[DFT-HSE06] LiAlGe2Si5As2 [C2/m, monoclinic]: lattice thermal conductivity along a at 300 K by the Boltzmann equation in HSE06 = 3.57 W/(m K), lattice thermal conductivity along b at 300 K by the Boltzmann equation in HSE06 = 19.55 W/(m K), lattice thermal conductivity along c at 300 K by the Boltzmann equation in HSE06 = 18.53 W/(m K), free path beyond which half of the heat is carried at 300 K by the Boltzmann equation in HSE06 = 89.8 nm, mean lattice thermal conductivity with one isotope of each element at 300 K by the Boltzmann equation in HSE06 = 14.39 W/(m K), share of the heat-carrying phonons' scattering that is by four-phonon collisions at 300 K by the Boltzmann equation in HSE06 = 17.2 %
[DFT-HSE06] BeZnGe2As4 [I-42m] (remark: k-mesh untested): lattice thermal conductivity along a at 300 K by the Boltzmann equation in HSE06 = 32.46 W/(m K), lattice thermal conductivity along b at 300 K by the Boltzmann equation in HSE06 = 32.46 W/(m K), lattice thermal conductivity along c at 300 K by the Boltzmann equation in HSE06 = 24.62 W/(m K), mean lattice thermal conductivity with one isotope of each element at 300 K by the Boltzmann equation in HSE06 = 31.44 W/(m K), lattice thermal conductivity in its best direction at 300 K by the Boltzmann equation in HSE06 = 32.46 W/(m K)
[DFT-HSE06] Be2BO2(BO3) [Ima2, orthorhombic]: lattice thermal conductivity along a at 300 K by the Boltzmann equation in HSE06 = 10.09 W/(m K), lattice thermal conductivity along b at 300 K by the Boltzmann equation in HSE06 = 19.51 W/(m K), lattice thermal conductivity along c at 300 K by the Boltzmann equation in HSE06 = 30.48 W/(m K), free path beyond which half of the heat is carried at 300 K by the Boltzmann equation in HSE06 = 35.5 nm, mean lattice thermal conductivity with one isotope of each element at 300 K by the Boltzmann equation in HSE06 = 20.30 W/(m K), share of the heat-carrying phonons' scattering that is by four-phonon collisions at 300 K by the Boltzmann equation in HSE06 = 13.7 %
[DFT-HSE06] Ba2CuO3 [Immm] (remark: without scattering by spins): lattice thermal conductivity along a at 300 K by the Boltzmann equation in HSE06 = 4.76 W/(m K), lattice thermal conductivity along b at 300 K by the Boltzmann equation in HSE06 = 5.98 W/(m K), lattice thermal conductivity along c at 300 K by the Boltzmann equation in HSE06 = 4.98 W/(m K), mean lattice thermal conductivity with one isotope of each element at 300 K by the Boltzmann equation in HSE06 = 5.26 W/(m K), lattice thermal conductivity in its best direction at 300 K by the Boltzmann equation in HSE06 = 5.98 W/(m K)